Compound; Case; Theory; Remark; Stable charge with the Fermi level at the VBM of amorphous InGaZnO4 [e]; Stable charge with the Fermi level at the CBM of amorphous InGaZnO4 [e]
O vacancy with added H near the amorphous SiO2/amorphous InGaZnO4 interface (model 2); 2.1 Å from interface 2 on the amorphous InGaZnO4 side; TASK; "one site in one model; shallow levels aren't counted; the passivant doesn't stay bonded at the defect; its depth differs with its charge"; 3; 1
O vacancy with extra SH, near the a-Al2O3/a-InGaZnO4 interface; 0.2 Å from interface 1 on the amorphous InGaZnO4 side; DFT-HSE06; "one site in one model; shallow levels aren't counted; the passivant doesn't stay bonded at the defect"; 4; 1